At the r2SCAN level, Ga₂AuSc₂ (space group P4/mbm, tetragonal) shows a field gradient Vzz (Au) of 6.34 ×10²¹ V/m² and a field gradient's asymmetry (Au) of 0.00.
At the r2SCAN level, CoMg₁₄Sb (space group P6̄m2, hexagonal) shows a field gradient Vzz (Co) of -2.84 ×10²¹ V/m², a field gradient's asymmetry (Co) of 0.12, a quadrupole coupling size (Co) of 28.9 MHz, a highest NQR line (Co) of 6.18 MHz, a field gradient Vzz (Sb) of 6.85 ×10²¹ V/m² and a field gradient's asymmetry (Sb) of 0.01.
According to r²SCAN with spin–orbit coupling, electrons in yttrium oxytungstate (space group P2₁2₁2₁, orthorhombic) (remark: The electrons are so heavy that they may hop rather than move in bands, which the calculation assumes) has a Seebeck coefficient at 300 K (doping 1e+18 per cm³) of -652 μV/K, a Seebeck coefficient at 300 K (doping 1e+19 per cm³) of -453 μV/K, a Seebeck coefficient at 300 K (doping 1e+20 per cm³) of -255 μV/K and a Seebeck coefficient at 300 K (doping 1e+21 per cm³) of -64 μV/K.
At the HSE06 level, FeFr₃H₆ (space group Fm3̄m, cubic) shows a calculated band gap of 2.8 eV.
According to r²SCAN+rVV10, the 1L HfSe₂/1T-TaSe₂ interface has a change of vacuum level on adding the sheet of 0.030 eV.
According to r²SCAN with HSE06 band edges, Nb on Ti's site in CaTiTeO6 (space group P312) (in the growth that favours it most) has a formation energy with Fermi level in mid gap of 0.01 eV.
According to r²SCAN with HSE06 band edges, Sm substituting for Mg in Mg2SiO4 (space group P-3m1) (site 1a at 0 0 0, in the growth that favours it most) (remark: further charges may be stable) has a formation energy with Fermi level in mid gap of -1.04 eV.
According to r²SCAN with spin–orbit coupling, RhNi₈Sc₃ (space group R3m, rhombohedral) has a magnetic anisotropy constant of 0.16 MJ/m³ and a magnetic anisotropy energy of 0.018 meV per magnetic atom.
According to r2SCAN, CuPt₂ScLa (space group I4̄m2, tetragonal) has a field gradient Vzz (Pt) of 29.5 ×10²¹ V/m² and a field gradient's asymmetry (Pt) of 0.89.
According to r2SCAN, TaOsCsO₆ (space group Imma, orthorhombic) has a Curie temperature of 65 K.
According to r²SCAN+rVV10, the 197Au Mössbauer spectrum of AuCs₂O₂ (space group I4/mmm, tetragonal) has a quadrupole splitting (Au) of -6.99 mm/s, a field gradient Vzz (Au) of -61.9 ×10²¹ V/m² and a field gradient's asymmetry (Au) of 0.63.
According to r²SCAN+rVV10, the 189Os Mössbauer spectrum of Os₂Rb₃Br₉ (space group P6₃/mmc, hexagonal) has a quadrupole coupling (Os) of 20.05 mm/s, a field gradient Vzz (Os) of 28.2 ×10²¹ V/m² and a field gradient's asymmetry (Os) of 0.00.
According to r²SCAN+rVV10 with HSE06 band edges, an orthorhombic CaBr₂ (010)/cubic PbTe (100) heterostructure (remark: this method missed its lab check) has a conduction offset (film less substrate) of 2.41 eV.
According to r2SCAN, amorphous B₁₆Fe₇₃Ta₁₁ (remark: a learned potential made the glass; the density missed its lab check) has a mean coordination by solid-angle shells of 12.235 and a mean bond length by solid-angle shells of 2.544 Å.
At the r2SCAN level, Al₂MnSe₂S₂ (space group C2, monoclinic) shows a rms displacement along one axis at 298 K (Mn) of 0.116 Å, a rms displacement along one axis at 298 K (Al) of 0.101 Å, a rms displacement along one axis at 298 K (Se) of 0.105 Å and a rms displacement along one axis at 298 K (S) of 0.105 Å.
At the HSE06 with spin–orbit coupling level, In₃AgAs₂S₂ (space group P4̄m2, tetragonal) shows a undoped Seebeck coefficient (a, 600 K) of -426 μV/K, a undoped Seebeck coefficient (a, 900 K) of -279 μV/K, a undoped Seebeck coefficient (c, 600 K) of -490 μV/K and a undoped Seebeck coefficient (c, 900 K) of -340 μV/K.